Simulation summary

Task: estimate the BEEF-vdW result for the (110) surface of Zr3NbN3 [Cmcm] (12.6 Å film).
Answer: E_vac − EF 3.5 eV

Task: estimate the PBEsol result for the (010) surface of WRhPt [Imm2] (9.7 Å film).
Answer: surface formation energy 3.5 J m⁻²

Q: What does HSEsol give for neutral Vac_Cl in a sheet of AsSeCl (36 atoms per supercell)?
A: The theoretical largest eigenvalue gap in the neighborhood of the Fermi level is 0.801 eV, the net spin magnetic moment per cell is 1 μB and the largest on-site spin moment is 0.097 μB.

Task: estimate the r2SCAN+D3(BJ) result for the NaCl-type NaH (001) surface (thickness t = 11.9 Å).
Answer: E_vac − E_CBM 0.6 eV

Task: estimate the TASK result for K₂LaO₆At [Fm3̄m, no. 225] (remark: doubtful).
Answer: mh* (harmonic average over directions) 2.425 mₑ

Task: estimate the PBEsol result for the barium zinc nickel oxide Ba₃ZnNi₂O₆ [C2, no. 5].
Answer: total magnetic moment per atom 0.3 μB/atom

Task: estimate the PET-MAD-S 1.6 (machine-learned potential) result for the Ba-Ir-Sn compound BaIr₂Sn₂ [I4/mmm, no. 139] (remark: without LO-TO splitting).
Answer: highest optical phonon frequency at Γ 200 cm-1

Q: What does PBEsol give for the (112̄0) facet of hafnium zirconium vanadium nitride Hf₂ZrVN₄ [R3m, no. 160] (thickness t = 6.3 Å)?
A: The surface formation energy is 2.7 J m⁻².

Task: estimate the HSE06 result for the tantalum ruthenium silicide TaRu₃Si₂ [P4/mmm, no. 123].
Answer: density of states N(E) averaged over approximately EF ± 0.2 eV 0.463 states/eV per atom

Q: What does r2SCAN give for the (100) facet of cobalt selenide CoSe₂ [C2/m, no. 12] (thickness t = 8.8 Å)?
A: The average nearest-neighbor distance is 2.307 angstrom, the slab thickness between the outermost nuclei is 7.518 angstrom and the minimum distance between any two atoms is 2.252 angstrom.

Task: estimate the PBEsol result for the (100) facet of Nb-W-Rh compound Nb₆WRh [I4/mmm, no. 139] (thickness t = 11.4 Å).
Answer: E_vac − EF 4.4 eV

Task: estimate the BEEF-vdW result for P_Te in La₃Te₂S [P3̄m1, no. 164] (1 of 8 replaced) (remark: doubtful: it includes the strain energy of another functional's geometry).
Answer: substitution energy -0.3 eV

Q: What does MACE-MPA-0 (machine-learned potential) give for Ca2ZnCdAs2 [P2/m]?
A: The atomic volume is 25 Å^3/atom.

Task: estimate the BEEF-vdW result for a neutral N interstitial in Ba2Rh5Ge4 [Fmmm] (33-atom cell, from the pure elements) (remark: doubtful: it includes the strain energy of another functional's geometry).
Answer: formation energy E_f 0.7 eV

Task: estimate the MS-B86bl result for the mitrofanovite Pt₃Te₄ (112̄0) surface (thickness t = 10.0 Å).
Answer: density of states N(E) averaged over approximately EF ± 0.2 eV 0.469 states/eV per atom

Task: estimate the r2SCAN result for a (110)-oriented film of Pt-Au compound PtAu₃ (≈8-Å-thick layer, film plane {100} in the underlying cubic frame, outermost Au exchanged for Fe).
Answer: total magnetic moment per atom 1.3 μB/atom